Simulation summary

## a free-standing (110) film of 3 cation layers cut from tetragonal (P42/nmc) HfO2, indexed on a 3.6 × 3.6 × 5.2 Å cell, bare
r2SCAN+rVV10 results
remark: this method missed its lab check; the film left that phase as it relaxed, and what it became depends on the search
change from the bulk in the spacing between cation layers 1 and 2 (counted from the surface, mean of both faces): 7.7 %

## Ni2Si (Pnma, orthorhombic), Pt substitutional on Si
r²SCAN results
remark: not checked against measurements
formation energy relative to that of Pt's most stable site (extreme Ni-rich limit, where a native defect costs no energy): 0.18 eV
formation energy relative to that of Pt's most stable site (extreme Si-rich limit, where a native defect costs no energy): 3.53 eV
formation energy relative to that of Pt's most stable site (chemical potentials midway between their two extremes): 1.85 eV

## gas-phase dissociative ionization e⁻ + CH2C≡CH → CH2C⁺ + CH + 2 e⁻, parent molecule: propargyl radical
PBE0-D3(BJ)//ωB97X-D3(BJ) results
remark: not checked against measurements
thermochemical threshold energy at 0 K: 18.30 eV

## antipolar o-Hf0.5Zr0.5O2 (Pbca) with Ce substituted at 6.25% of the cation sites, ε_xx = ε_yy = +3% referred to the polar phase's (111) plane, this phase's own lowest-energy orientation, one SQS realization, Hf15Zr15Ce2O64
HSE06 on r2SCAN+rVV10 geometries results
remark: not checked against measurements
energy relative to the polar Pca21 film: 8.3 meV per formula unit

## loss of H⁺ and H2O from [Pb(HO2)(H2O)4]⁺ to give [Pb(HO2)(OH)(H2O)2] in water, ligand, in any protonation state: peroxide
DLPNO-CCSD(T)/CBS//B3LYP-D4 plus ωB97M-V/SMD solvation with no outer waters and a literature proton hydration energy results
remark: the same calculation in ωB97M-V/SMD missed its lab check; the method's mean absolute error on like measurements is 4.4 log units
pKa at 25 °C: 7.0

## TiN(001)/a-HfO2/TiN(001) stack with 5.2 extra O atoms per nm², Ti atom (bonded to 5 O at 1.87 to 2.16 Å and 1 N at 2.04 Å; 3.2 Å from the defect's centre; 2.0 Å into the amorphous HfO2 from the electrode's outer plane) at Al on N's site (0.7 Å outside the electrode's outer plane) in a stack
PBEsol ΔSCF on r2SCAN geometries results
remark: atoms' shifts narrowly missed their lab check; one small model of the interface; the stack has a lower, rebuilt form; includes a wider rearrangement of the stack; atoms move off their sites; a final state screened by an electron from the metal, up to 1 eV under the poorly screened one
core-level Ti 2p3/2 binding energy (from the Fermi level, calibrated to one measured line): 456.50 eV
core-level Ti 2p binding-energy shift (relative to the mean line inside the electrode without the defect): 0.99 eV
initial-state part of the Ti 2p shift (relative to the mean line inside the electrode without the defect): 0.88 eV
final-state (screening) part of the Ti 2p shift (relative to the mean line inside the electrode without the defect): 0.11 eV

## alpha-Si3N4 (P31c, trigonal), Se substitutional on N, Wyckoff position 6c, coordinated by 3 Si at an average distance of 1.73 Å
HSE06 results
remark: a further charge may be stable; this method missed its lab check
highest stable charge: 1 e
lowest stable charge: -3 e

## gaseous Ru(tfac)2, tfac: trifluoroacetylacetonato
r2SCAN-D4//PBE0-D3(BJ) results
energy of the singlet relative to the triplet: 64.0 kJ/mol